Computed values

crystal	system	method	remark	vibrational frequency in the harmonic approximation [cm-1]
(10-10) surface of α-quartz SiO2 bearing 7.6 vicinal silanols per nm²	band of the O-H stretch of hydrogen-bonded OH bonded to Si (the lower in wavenumber of 2 such; one mode per cell) at the reacting site after the step O-H* + HfCl4 → O-HfCl3* + HCl, simulation cell of 1.3 nm²	rev-vdW-DF2	such values missed their lab check in r2SCAN+rVV10; the product may have lower forms	3327